With HISS, we obtain for KGaGeSe3S [P1] a mean electron effective mass of 0.40 m_e. Calculations on Ga3AlBP5 [Imm2] with DFT (r2SCAN) yield a mean electron effective mass of 0.39 m_e. With DFT (PBEsol), we obtain for VPtGa [F-43m] (remark: doubtful: the gap is so narrow that the bands may be inverted) a mean electron effective mass of 0.15 m_e. With DFT (PBEsol), we obtain for MgCu2InGaS5 [Cm] (remark: doubtful: the gap is so narrow that the bands may be inverted) a mean electron effective mass of 0.11 m_e. Calculations on CaOCl [C2/m] with optB88-vdW (remark: doubtful) yield a mean electron effective mass of 2.17 m_e. Calculations on RbBaBO3 [C2/m] with DFT (r2SCAN) yield a mean electron effective mass of 0.59 m_e. Calculations on Mg2Zn4S2TeSe3 [C2] with DFT (PBEsol) yield a mean electron effective mass of 0.14 m_e. With DFT (PBEsol), we obtain for Li2GeSSe2 [Imm2] (remark: doubtful: the gap is so narrow that the bands may be inverted) a mean electron effective mass of 0.37 m_e.